First-principles data

| crystal | symmetry | method | cross-section at the first peak of the C K edge by the Bethe-Salpeter equation [Mb] |
|---|---|---|---|
| silicon dicarbodiimide | #224 | the Bethe-Salpeter equation for an X-ray absorption spectrum (on r²SCAN's bands) | 14.4 |
| hexafluoroethane | #148 | the Bethe-Salpeter equation for an X-ray absorption spectrum (on r²SCAN's bands) | 17.6 |
| CH2O2F2·HF | #2 | the Bethe-Salpeter equation for an X-ray absorption spectrum (on r²SCAN's bands) | 11.9 |
| potassium trifluoromethoxide | #164 | the Bethe-Salpeter equation for an X-ray absorption spectrum (on r²SCAN's bands) | 24.1 |